DFT results

Calculations on the Na/β-Ga2O3(100) contact with r²SCAN with HSE06 band edges (remark: this method failed its lab check) yield a Schottky barrier Φn of 0.12 eV and a Schottky barrier Φp of 4.07 eV. With r²SCAN with HSE06 band edges, we obtain for VSi2 on α-Ga2O3(0001) (remark: this method failed its lab check) a Schottky barrier Φn of 0.05 eV and a Schottky barrier Φp of 4.58 eV. Calculations on monolayer GaSe on Y(0001) with r²SCAN+rVV10 with HSE06 band edges (remark: the sheet didn't stay whole; this method failed a lab check: a barrier's change between two contacts, against spectra) yield a Schottky barrier Φn of 1.946 eV and a Schottky barrier Φp of 1.042 eV. With r²SCAN+rVV10 with HSE06 band edges, we obtain for the Ti2C(110) (Fd-3m)/CaO(100) (Fm-3m) contact (remark: this method failed a lab check: a barrier's change between two metals on one substrate) a Schottky barrier Φn of 1.47 eV and a Schottky barrier Φp of 3.84 eV. With r²SCAN+rVV10 with HSE06 band edges, we obtain for the V(110) (Im-3m)/BaNiF6(11-20) (R-3m) contact (remark: this method failed a lab check: a barrier's change between two metals on one substrate) a Schottky barrier Φn of 0.52 eV and a Schottky barrier Φp of 3.46 eV. Calculations on the ScNi2/GaN(0001) contact with r²SCAN with HSE06 band edges (remark: this method failed its lab check) yield a Schottky barrier Φn of -0.35 eV and a Schottky barrier Φp of 3.50 eV. With r²SCAN with HSE06 band edges, we obtain for the ZrN/GaAs(001) contact (remark: this method failed a lab check: a barrier's change between two contacts on one III–V crystal; this method failed a lab check: a barrier's change between two nitrides or other such compounds on Si or Ge) a Schottky barrier Φn of 0.54 eV and a Schottky barrier Φp of 0.69 eV. In the lab, ZrN on GaAs shows a Schottky barrier for electrons of 0.92 eV (n-type, after 900 C 10 s anneal, I-V). With r²SCAN+rVV10 with HSE06 band edges, we obtain for the PtSi(101) (Pnma)/ZrSe3(001) (P21/m) contact (remark: this method failed a lab check: a barrier's change between two metals on one substrate) a Schottky barrier Φn of 0.20 eV and a Schottky barrier Φp of 0.75 eV. Calculations on the YIr2(110) (Fd-3m)/Ba2TiO4(10-1) (P21/c) contact with r²SCAN+rVV10 with HSE06 band edges (remark: this method failed a lab check: a barrier's change between two metals on one substrate) yield a Schottky barrier Φn of 1.86 eV and a Schottky barrier Φp of 3.90 eV. Calculations on the LaCu2/AlGaN2(10-10) contact with r²SCAN with HSE06 band edges (remark: this method failed its lab check) yield a Schottky barrier Φn of 2.02 eV and a Schottky barrier Φp of 2.16 eV. Calculations on amorphous Ti0.8Y0.2O1.63N0.18 on 4H-SiC with r²SCAN with hybrid band edges (remark: a learned potential made the glass; this method failed a lab check: barrier for electrons) yield an electron tunneling barrier of -0.519 eV. Calculations on the V5Si3/Si(110) contact, with interfacial P with r²SCAN with HSE06 band edges (remark: this method failed its lab check) yield a Schottky barrier Φn of 0.52 eV and a Schottky barrier Φp of 0.60 eV.